DFT results

| Compound | Symmetry | Case | Theory | Remark | Fault energy per unit area [mJ/m²] |
|---|---|---|---|---|---|
| CdS | P63mc | I1 stacking fault on (0001), under 3% tensile strain along the plane's normal, counting the work against that constant stress | LDA on r2SCAN geometries | not checked against measurements | 1.7 |
| WSi2 | #139 | stacking fault on (110), displacement vector 1/4[1-11] | PBEsol on r2SCAN geometries | the same calculation in r2SCAN missed its lab check | 472 |